At the rVV10 level, monoclinic SbI<sub>3</sub> (C2/m, no. 12) (on the lattice of RuI3) shows a calculated smallest direct gap of 1.409 eV. Experiment gives unstrained SbI3 (R-3) a band gap of 2.2 eV.
According to LDA+U, tetragonal Ta<sub>2</sub>Co<sub>2</sub>AlSb (I-42d, no. 122) has a calculated smallest direct gap of 0.751 eV.
According to r2SCAN meta-GGA, monoclinic Ba<sub>2</sub>LaTaO<sub>6</sub> (P2<sub>1</sub>/c, no. 14) has a calculated smallest direct gap of 4.206 eV.
At the GW (G0W0 from r²SCAN) level, monoclinic ScSb<sub>3</sub>Se<sub>4</sub>Te<sub>2</sub> (Cm, no. 8) (-2% uniaxial strain along [010]) shows a calculated smallest direct gap of 1.276 eV.